DFT results

formula	case	functional	unpaired electrons outside 4f shells (charge 0)	unpaired electrons outside 4f shells (charge -1)
monoclinic ZrO2	Gd_{Zr}	r2SCAN with HSE06 band edges	1	0.00